| formula | space group | case | theory | remark | ideal shear strength (first peak of the true stress) [GPa] |
|---|---|---|---|---|---|
| Re | P63/mmc | in shear on (0001) along [2-1-10], other stresses relaxed | RPBE | the same calculation in r2SCAN missed its lab check; in r2SCAN the structure is unstable, or nearly so, even before it's strained; earlier instabilities weren't tested | 16.2 |